Computed values

the gas-phase dissociation TiMeF → TiF + CH3 by B2GP-PLYP-D3(BJ)//ωB97X-D3(BJ) (remark: not checked against measurements) => bond dissociation energy (BDE) at 0 K 2.71 eV
interstitial hydrogen in amorphous indium gallium zinc oxide (In:Ga:Zn = 1:4:1), S8 (174-atom structural model) by HSE06 + transition-state theory with r2SCAN prefactors (remark: a learned potential made the glass; the activation energy is too high, to judge by measurements) => E_a(D) of the defect (q = +1, 100–400 °C) 1.48 eV, log10 of the pre-exponential factor of the diffusion coefficient in cm²/s, q = +1, from 100 to 400 °C -0.2
surface step SiIOC(CH3)(CHC(CH3)(O))* → SiOC(CH3)(CHC(CH3)(O))* + I* on the Co/Si-terminated CoSi(100) surface by optB88-vdW//rev-vdW-DF2 (remark: not checked against measurements; close to its periodic image, so may depend on the cell's size) => ΔE_r (each adsorbed species calculated separately) 0.30 eV
C2H5 adsorbed on Mo/N-terminated β-Mo2N(001) by rev-vdW-DF2 (remark: this method missed its lab check) => formation energy w.r.t. CH4(g) + H2(g) 0.75 eV
polar orthorhombic (Pca21) ZrO2 with In on 6.25% of the cation sites and compensating vacancies on 1.56% of the O sites, biaxially strained (0%) (111) film, one Zr30In2O63 special quasi-random supercell, monodomain state, direction 1 the long axis and direction 3 the polar axis, with P measured from fluorite by LDA (remark: not checked against measurements) => out-of-plane d33,f of a substrate-clamped film -1.53 pm/V
monoclinic HfO2 (P21/c), baddeleyite-type, a < b < c setting, β = 100°, fully relaxed uniaxial tension in the [10-1] direction by GGA-PBEsol (remark: the same calculation in r2SCAN missed its lab check; the functionals may not fail in the same way) => tensile σ_ideal (first true-stress peak) 17.5 GPa
orthorhombic Si2ON2 (Cmc21), Nb at the Si position by r²SCAN (remark: this charge state isn't settled) => d_min(Nb–O), q = -3 1.76 Å, Nb off-site displacement, q = -3 0.77 Å
substrate-free 1L 2H-WS2 with one B adatom by HSE06 => highest thermodynamically stable charge state 1 e, minimum stable charge state -1 e
polar orthorhombic (Pca21) HfO2 with Sr on 3.12% of the cation sites and compensating vacancies on 1.56% of the O sites, coherent with the (001) plane of the polar phase at +1% biaxial strain, in its own most stable orientation, one SQS supercell (Hf31SrO63) by GGA-PBEsol (remark: not checked against measurements) => shortest edge length of the pseudo-cubic unit cell 5.001 Å, length of the middle pseudocubic axis 5.073 Å, longest pseudocubic lattice parameter 5.292 Å
freestanding corundum-type Ga2O3 (α phase, R-3c) nanosheet with (11-20) faces and a thickness of 3 cation layers, clean slab, indexed to a 5.0 × 5.0 × 13.4 Å bulk cell by HSE06 on r2SCAN+rVV10 geometries (remark: not checked against measurements) => energy of the crystal that it was cut from relative to the bulk β (C2/m) phase 73.3 meV per cation
the reaction cyclo[C(CHC)CCCHCHCH]* → CCHCHCHC(C)CHC* on Ru(0001) by harmonic transition-state theory on optB88-vdW//rev-vdW-DF2 (remark: the same calculation in rev-vdW-DF2 missed its lab check on barriers) => log10 of the rate constant of the forward reaction in s⁻¹ at 200 °C 3.4, log10 of the rate constant of the forward reaction in s⁻¹ at 300 °C 5.2, log10 of the rate constant of the forward reaction in s⁻¹ at 400 °C 6.4, 300 °C reverse rate constant, log10(k/s⁻¹) 3.2
the gas-phase ion-pair formation e⁻ + MoCl(PMe3)2 → Mo(PMe3)2⁺ + Cl⁻ + e⁻ by PBE0-D3(BJ)//ωB97X-D3(BJ) (remark: not checked against measurements) => thermochemical threshold E_th(0 K) 5.30 eV
bixbyite In2O3, P at the O position, minimum-energy configuration at every charge state by DD-r2SCAN (remark: not checked against measurements) => lowest eigenvalue of the elastic dipole tensor in charge state +1, with the Fermi level at the VBM (positive for lattice expansion) 9.2 eV, middle of the three eigenvalues of the elastic dipole P, charge state q = +1, Fermi level pinned at the VBM, P > 0 for expansion 15.8 eV, largest eigenvalue of the defect force-dipole tensor at charge +1, with the Fermi level at the valence band edge (positive when the defect expands the lattice) 29.1 eV
non-crystalline InGaZnO4, In atom (bonded to 6 O; 3.84 Å from the defect) at an O vacancy (charge +2; the missing O was bonded to 1 In, 1 Ga and 2 Zn; nearest metals Zn at 1.9 Å, Ga at 2.1 Å, Zn at 2.5 Å, In at 3.0 Å and Ga at 3.1 Å) by LAK on r2SCAN geometries (remark: such values missed their lab check, which had only other elements; a learned potential made the glass) => ¹¹⁵In quadrupolar coupling constant C_Q 170 MHz
Si(100)-(2×1), with one H on each dimer atom, etch step (*O)2(*SiH)SiH + HCl(g) → (*O)2SiHCl + *SiH2 (HCl breaking the Si-Si dimer bond; O inserted in two of its back bonds), 1.18 nm² cell by RPBE//r2SCAN+rVV10 (remark: r2SCAN+rVV10 missed its lab check on barriers) => activation barrier relative to the adsorbed state 1.38 eV, E_TS − E_separated reactants 1.46 eV, energy barrier for the back reaction 2.49 eV, effective activation energy E_a,eff (largest uphill climb from any state to a later one) 1.46 eV
free-standing monolayer h-BN with a four-atom hole (one N and its three neighbours) whose 6 rim atoms each carry one H, plus one adsorbed K atom by r2SCAN+rVV10 (remark: not checked against measurements) => barrier to cross the sheet from its landing position 1.62 eV
(0001)-oriented hexagonal La2O3 with a hydroxyl-terminated surface carrying 10.0 OH sites per nm², reaction O-H* + HfCl4 → O-HfCl3* + HCl, cell footprint 1.20 nm², gas pressure set to 10 Pa by transition-state theory on optB88-vdW//r2SCAN+rVV10 (remark: r2SCAN+rVV10 missed its lab check on sticking probabilities; a higher saddle may lie on the way; includes a rearrangement of the surface; other bonds change too; the saddle may be that of another motion; the slab has a lower form; the surface has many forms, and lower ones may exist; with estimated vibrations) => lg(r_net / s⁻¹) per site, competing pathways excluded, T = 150 °C -2.0, lg(r_net / s⁻¹) per site, competing pathways excluded, T = 250 °C 0.8, lg(r_net / s⁻¹) per site, competing pathways excluded, T = 350 °C 2.7, lg(r_net / s⁻¹) per site, competing pathways excluded, T = 450 °C 3.8
an O vacancy near the interface of amorphous HfO2 on amorphous InGaZnO4, 6.3 Å into the amorphous InGaZnO4 from interface 1, total charge +1, reaction: H in the O vacancy → the vacancy + H on a nearby anion by HISS (remark: one path at one site in one model; not checked against measurements) => forward activation energy 1.55 eV, barrier height for the reverse reaction 2.24 eV, reaction energy ΔE_r (E_FS − E_IS) -0.69 eV
one zinc atom on free-standing monolayer 1H-WS2 with a vacancy of one tungsten and three of its sulfur neighbours (cut from the upper face), adsorbed from above by r2SCAN+rVV10 => q_Bader(Zn) 0.55 e, Hirshfeld-partitioned spin magnetization on Zn 0.00 μ_B, N↑ − N↓ 0 μ_B, nearest-neighbor Zn–S distance 2.30 Å, nearest-neighbor Zn–W distance 2.73 Å
Ir (Fm-3m), free-standing 1.09 nm thick (110) film, 8 atomic layers, with 9.5 Cl atoms/nm² adsorbed in an ordered layer on the top face, 300 K, current along [001] by r²SCAN (remark: not checked against measurements; magnetic here, unlike the bulk, perhaps spuriously; functionals differ widely on its moments; the adsorbed atoms are so close that they probably repel and overlap) => ballistic conductance normalised to width 13.7 G₀/nm, ballistic conductance per unit area 0.976 ×10¹⁵ S/m², (G_bal/A)/(G_bal/A)_bulk 0.483, σ/σ_bulk in the constant relaxation time approximation with τ = τ_bulk 0.240, G↑/(G↑ + G↓) in the ballistic limit (↑ = majority spin) 53 %
an extra Ca atom in amorphous SiBCN with 8% H, charge +2, Fermi level at mid-gap, mean over cells' lowest sites by PBEsol on r2SCAN geometries (remark: not checked against measurements; the glass is a bond-switching model; the guest binds to a flaw of the glass in some cells; the glass settled further in some cells) => formation energy in the Ca-rich limit (bulk Ca reference) -1.80 eV, E_sol vs. isolated Ca atom -3.90 eV
cubic LiPdIn2 (Fm-3m), crystal structure from r2SCAN by r2SCAN with spin–orbit coupling => average carrier speed at the Fermi level 12.0 ×10⁵ m/s
rock-salt phase of AlN containing 4.17 at.% Ca (cation basis) and 4.17 at.% O (anion basis), relaxed lattice parameters and positions (zero stress), one Al46Ca2N46O2 SQS, no configurational averaging by r2SCAN+rVV10 (remark: this method missed its lab check) => energy difference from the wurtzite phase, E − E_wurtzite 317.2 meV per formula unit
amorphous Si3N4 with surface densities of 4.3 NH2 and 4.3 NH per nm², HfCl4 adsorbed on a full inhibitor layer of butanoic acid (bound by nPrCOOH + NH2* → C4H7O2* + NH3; 4.3 per nm²), less one molecule per cell,, supercell area of 1.16 nm² by transition-state theory on r2SCAN+rVV10 (remark: not checked against measurements; one patch of a glass that a learned potential made; the slab has a lower form; with estimated vibrations) => Arrhenius E_a for molecular desorption at 250 °C 1.52 eV, base-10 logarithm of the Arrhenius A factor for non-dissociative desorption in s⁻¹ at 250 °C 17.8, log10 of the rate constant for non-dissociative desorption in s⁻¹ at 150 °C -0.3, log10 of the rate constant for non-dissociative desorption in s⁻¹ at 250 °C 3.2, log10 of the rate constant for non-dissociative desorption in s⁻¹ at 350 °C 5.5
a-InGaZnO (In:Ga:Zn = 1:1:2), O atom (bonded to 1 In, 1 Ga and 2 Zn; to 1 In, 1 Ga and 1 Zn without the defect; 2.09 Å from the defect) at an O vacancy (charge +2; the missing O was bonded to 2 Ga and 1 Zn; nearest metals Ga at 1.7 Å, Zn at 1.9 Å, Ga at 1.9 Å, Zn at 3.3 Å and In at 3.3 Å) by HSE06 on r2SCAN geometries (remark: such values missed their lab check; a learned potential made the glass; the structure isn't a minimum in HSE06; includes a lasting rearrangement of the glass) => C_Q (e²qQ/h) of ¹⁷O 3.39 MHz
amorphous In-Ga-O with In:Ga = 3:1, O atom (bonded to 3 In; 2.72 Å from the defect) at an O vacancy (charge +2; the missing O was bonded to 3 In; nearest metals In at 2.2 Å, In at 2.3 Å, In at 2.3 Å, In at 3.6 Å and In at 3.6 Å) by r²SCAN (remark: such values missed their lab check; a learned potential made the glass) => C_Q (e²qQ/h) of ¹⁷O 2.82 MHz, asymmetry parameter η of the electric field gradient tensor 0.32
Ag (Fm-3m), Pt on Ag's site at the intrinsic stacking fault on (111) by r2SCAN (VASP) (remark: this method missed its lab check) => Δγ per 1% of sites (dilute random solution estimate) 1.2 mJ/m²
α-cristobalite SiO2(101) terminated by 4.9 non-geminal single silanol groups per nm², reaction O-GaEt2* → O-GaHEt* + CH2=CH2 (β-hydride elimination; following O-H* + GaEt3 → O-GaEt2* + C2H6; the grafted Ga is bonded to one O and one OH of the surface), surface supercell of 1.63 nm² by r2SCAN+rVV10 => q_B(reacting Ga, TS) 1.42 e, q_B(reacting H, TS) -0.31 e
Al-doped Si3Ge (P-4m2, 1.5×10²¹ cm⁻³, 4.17% of Si sites substituted), ordered alloy, periodic array of neutral dopants, site beside 2 Si and 2 Ge, at the undoped r2SCAN lattice, site symmetry mm2, no spin-orbit coupling by HSE06 on r2SCAN geometries (remark: this method missed its lab check; another form is close in energy, and other methods may prefer it) => hole optical effective mass along c from the rigid bands of the pristine host at equal carrier density 0.374 m_e, optical mass m*_opt normal to c (undoped host, rigid bands, same hole concentration) 0.375 m_e
amorphous In-Ga-O with In:Ga = 1:2, Ga atom (bonded to 4 O; 3.43 Å from the defect) at an O vacancy (charge 0; the missing O was bonded to 1 In and 2 Ga; nearest metals Ga at 1.4 Å, Ga at 2.0 Å, In at 2.1 Å, Ga at 3.4 Å and Ga at 3.4 Å) by LAK on r2SCAN geometries (remark: such values missed their lab check; a learned potential made the glass) => gallium-71 quadrupolar coupling C_Q -16.7 MHz
gas-phase reaction BH2(NEtMe) → BH(NEtMe) + H by ωB97M(2)//PBE0-D3(BJ) (remark: not checked against measurements) => BDE_298 445.8 kJ mol⁻¹
wurtzite Al0.67Sc0.33N doped with Be on 12.5% of cation sites and charge-compensated by vacancies on 4.17% of the N sites, cell relaxed to zero stress, single Al26Sc16Be6N46 SQS, all units switched together via the layered hexagonal phase by r2SCAN+rVV10 => cell volume per cation at the saddle point 21.57 Å3, lattice parameter ratio c/a of the transition-state structure 1.268, calculated band gap (at the transition state) 0.93 eV